Calculated properties

Hf2Ni2Pd3Pt [Cm]
functional: r2SCAN meta-GGA
modulus of rigidity: 93 GPa
Young modulus: 243 GPa

HgCd2Te3 [Cc]
functional: r2SCAN+rVV10
modulus of rigidity: 13 GPa
Young modulus: 37 GPa